NaErS2(0001) covered by Sb2TeSe2(0001) was studied in r2SCAN+rVV10, where its interfacial dipole equals 0.78 eV.

Within r2SCAN+rVV10, Pm-3m YPd3(110) on P3221 SiO2(01-11) is found to have an interfacial dipole of -1.12 eV.

R-3m Ge4As2Te7(0001) on R-3 ZnGeO3(0001) was studied in r2SCAN+rVV10, where its interfacial dipole equals -0.79 eV.

ZrCl2(0001) covered by cubic GeTe(100) was studied in r2SCAN+rVV10, where its interfacial dipole equals 0.13 eV.

P-62m Pd2Si(11-21) on Cmc21 Si2N2O(100) was studied in r2SCAN+rVV10, where its interfacial dipole equals -0.29 eV.

Within r2SCAN+rVV10, Pm-3m TmTl(100) on Fd-3m MgAl2O4(100) is found to have an interfacial dipole of -0.63 eV.

Within r2SCAN+rVV10, Fd-3m C(100) on Pa-3 MgSe2(100) is found to have an interfacial dipole of 0.06 eV.

Within r2SCAN+rVV10, 1L-BiTeBr/1L-BiI3 is found to have an interfacial dipole of 0.017 eV.

Within r2SCAN+rVV10, F-43m GaAs(111)B on F-43m GaP(111)A, fit 4 is found to have an interfacial dipole of 0.45 eV.

MgPdF6(01-12) covered by AlB2(0001) was studied in r2SCAN+rVV10, where its interfacial dipole equals -3.31 eV.

Within r2SCAN+rVV10, 1L-In2Se3-oct/1L-PdS2 is found to have an interfacial dipole of 0.081 eV.

Within r2SCAN+rVV10, Pb2ZrTiO6(110) [perovskite (100)] covered by cubic C(100) is found to have an interfacial dipole of 1.99 eV.

Within r2SCAN+rVV10, 1L-Bi2Te2S/1L-WSe2 is found to have an interfacial dipole of 0.036 eV.

CdO(100) covered by rhombohedral BaTiO3(11-20) was studied in r2SCAN+rVV10, where its interfacial dipole equals 1.00 eV.

Y3Al5O12(110) covered by TiAlN2(001) [rock salt (100)] was studied in r2SCAN+rVV10, where its interfacial dipole equals 0.45 eV.

Within r2SCAN+rVV10, 1L-BiTeI/1L-HfNCl is found to have an interfacial dipole of 0.053 eV.

1L-ZrNI/1L-BiTeI was studied in r2SCAN+rVV10 (remark: unreliable, as it has next to no gap), where its interfacial dipole equals -0.03 eV.

Ga2AsP(112) [zincblende (110)] covered by Ge(110), fit 2 was studied in r2SCAN+rVV10, where its interfacial dipole equals 0.06 eV.

Within r2SCAN+rVV10, Dy2O3(110) covered by YAlO3(001) is found to have an interfacial dipole of 1.37 eV.

Cu2O(110) covered by CsCl(110) was studied in r2SCAN+rVV10, where its interfacial dipole equals -1.74 eV.

Within r2SCAN+rVV10, P21/c Co2Al9(101) on P63/mmc WS2(0001) is found to have an interfacial dipole of -0.09 eV.

Ga2S3(010) covered by rock-salt NbN(100) was studied in r2SCAN+rVV10, where its interfacial dipole equals -1.90 eV.

Within r2SCAN+rVV10, P63mc GaN(10-10) on I41/amd TaBO4(110) is found to have an interfacial dipole of 0.31 eV.

Cu2GeS3(010) covered by Gd3NbO7(100) was studied in r2SCAN+rVV10, where its interfacial dipole equals -3.03 eV.

Si(111) covered by Zr2InN(0001) was studied in r2SCAN+rVV10, where its interfacial dipole equals 0.20 eV.

Within r2SCAN+rVV10, C2/c Nb2O5(100) on R3m Sb2TeSe2(0001) is found to have an interfacial dipole of 0.38 eV.

In2O3(100) covered by body-centered cubic W(100) was studied in r2SCAN+rVV10, where its interfacial dipole equals -0.85 eV.

Within r2SCAN+rVV10, 1L-Bi2Se3/1L-MoSe2 is found to have an interfacial dipole of 0.049 eV.

SrIn2P2(0001) covered by rhombohedral GeTe(11-20) was studied in r2SCAN+rVV10, where its interfacial dipole equals 0.09 eV.

Within r2SCAN+rVV10, P4/nmm Bi2OS2(001) on I-4 Cu2ZnGeTe4(001) is found to have an interfacial dipole of -0.26 eV.

TiO2(100) [P4_2/mnm] covered by TaO2(110) was studied in r2SCAN+rVV10, where its interfacial dipole equals -1.52 eV.

Within r2SCAN+rVV10, BaAu2P4(001) covered by CdTe(110) is found to have an interfacial dipole of 1.66 eV.